First-principles data

Formula; Symmetry; Case; Theory; Atomic volume [Å³/atom]
LaPt2ScZn; I-4m2; under biaxial strain of +3% in the (001) plane; HSEsol; 21
Au2Pt; Immm; -; vdW-DF; 18
Ag4SnSb; P4/mmm; +1.5% biaxial strain in the (110) plane; PBEsol; 20
AuCsTe2Zn; Cmme; -; vdW-DF-cx; 33